| crystal | system | method | remark | result |
|---|---|---|---|---|
| reaction Al(acac)(CH3)2* → Al(acac)(CH3)* + CH3* on Rh(111) | acac: acetylacetonate | rev-vdW-DF2 | this method missed its lab check; a bond is so stretched that an adsorbate may be little more than its pieces | activation barrier from the adsorbed reactant 0.02 eV |
| H-passivated Si(100)-2×1 with each dimer atom bonded to one H | MoO2Cl2 adsorbed on a full inhibitor layer of butylphosphonic acid (bound by BuPO3H2 + H* → PC4H10O3* + H2; 5.1 per nm²), 1.18 nm² of surface per supercell | optB88-vdW//r2SCAN+rVV10 | not checked against measurements | molecular adsorption energy (negative if bound) -0.45 eV |
| m-HfO₂ | Cᵢ center, M_tot = 1 μ_B at q = -3, M_tot = 0 μ_B at q = -4, metastable state at q = -4 | DD-r2SCAN | one charge is never the lowest (negative U); the same atoms are lower as another defect; such values missed their lab check | vertical emission energy if radiative (electron capture at charge -3) 0.23 eV; vertical photoionization energy (electron release from charge -4) 3.18 eV |
| tetragonal WSi₂ | - | r2SCAN + Boltzmann transport with electron-phonon scattering | this method missed its lab check | phonon-limited resistivity at 295 K (along a) 12.6 μΩ cm; phonon-limited resistivity at 295 K (along c) 8.41 μΩ cm; phonon-limited resistivity at 295 K (from the conductivity's mean over directions) 10.8 μΩ cm; electron mean free path at 295 K, as ρλ over the phonon-limited resistivity 47.2 nm |